Calculated properties

| Crystal | Space group | Method | Remark | Top optical phonon [cm⁻¹] |
|---|---|---|---|---|
| BaCaAu2Sb2 (barium calcium gold antimonide) | #164 | HSE | without LO-TO splitting | 184 |